Calculated properties

N12 predicts that B20 CrGe in P213 (-1.5% uniaxial strain along [111]) has a D(E) averaged from about 0.2 eV below to about 0.2 eV above E$_{F}$ of 1.067 states/eV per atom, a spin polarization around the Fermi energy of 24.31 % and a maximum atom-resolved spin moment of 0.682 μB. DFT (LDA) predicts that PtLi$_{7}$ in Fm$\bar{3}$m (+2% (001) biaxial strain) (remark: doubtful: the k-mesh, or the interpolation on it, may be too coarse) has a D(E) averaged from about 0.2 eV below to about 0.2 eV above E$_{F}$ of 0.350 states/eV per atom. MGGAC predicts that PtCo$_{4}$Ni$_{3}$ in Pmm2 has a D(E) averaged from about 0.2 eV below to about 0.2 eV above E$_{F}$ of 0.821 states/eV per atom, a spin polarization around the Fermi energy of -67.95 % and a maximum atom-resolved spin moment of 2.043 μB. LAK predicts that BaHfSe3 in P63/mmc (on the lattice of BaTiSe3) (remark: doubtful) has a D(E) averaged from about 0.2 eV below to about 0.2 eV above E$_{F}$ of 0.059 states/eV per atom.